{"compound": "fcc Ir", "space_group": "Fm-3m", "system": "-3% biaxial strain in the (110) plane", "method": "optB88-vdW", "electronic density of states near the Fermi level (within about 0.2 eV) [states/eV per atom]": 0.943, "mean carrier speed at the Fermi energy [10⁵ m/s]": 7.691, "E_strained − E_unstrained [meV per atom]": 60.78, "average in-plane stress (σ_xx + σ_yy)/2 (tensile > 0) [GPa]": -23.00}